ZnBiI (Cmcm), +0.8% uniaxial strain along [001] by MACE-MPA-0+D3(BJ) (machine-learned potential) => atomic volume 34.3 Å^3/atom
orthorhombic HgMg3O4 (Imm2) by PET-MAD-S 1.6+D3(BJ) (machine-learned potential) => Hill-averaged shear modulus G_H 27.00 GPa, VRH-averaged elastic modulus E 75.47 GPa, Poisson's ratio (Hill) 0.398, v_L (polycrystal) 5.309 km s⁻¹, transverse sound velocity v_t of the polycrystalline aggregate 2.189 km s⁻¹, Debye temperature from elastic constants 318.3 K
tetragonal KNa3O2 (P-4m2) by PET-OMat-S (machine-learned potential) => C11 59.86 GPa, C12 38.91 GPa, C13 13.19 GPa, C33 84.53 GPa, C44 -8.66 GPa
monoclinic BrCl2HNa4 (P2/m) by PET-OMAD-S+D3(BJ) (machine-learned potential) (remark: without LO-TO splitting) => highest-frequency Γ mode without LO–TO splitting 568 cm⁻¹
trigonal Li2N2Ti (P-3m1), on the lattice of Li2HfN2 by HSE06 hybrid DFT => calculated electronic band gap 2.08 eV
rhombohedral GaSe2Y (R-3m) by HSE06 hybrid DFT => calculated minimum direct band gap 2.030 eV
NiAg7 (Fm-3m) by PET-OMat-S (machine-learned potential) => Hill-averaged shear modulus G_H 25.42 GPa, VRH-averaged elastic modulus E 70.25 GPa, C11 114.9 GPa, C12 91.54 GPa, C44 42.48 GPa, Poisson's ratio (Hill) 0.382
orthorhombic PbSc (Cmcm) by r2SCAN meta-GGA (remark: without LO-TO splitting) => highest-frequency Γ mode without LO–TO splitting 202 cm⁻¹
orthorhombic BaInPdZn2 (Imm2), at 2 GPa by DFT (PBEsol) => lowest ω_opt(Γ) (< 0 if imaginary) -27.58 cm⁻¹
hexagonal Hf2OSi (P63/mmc) by DFT (PBEsol) => bulk elastic modulus 178 GPa
trigonal CdLiO2Rb (P3m1) by r2SCAN meta-GGA => atomic volume 15.5 Å^3/atom
Nb3W3Ge2Si (P-62m) by DFT (PBEsol) => formation energy -0.38 eV per atom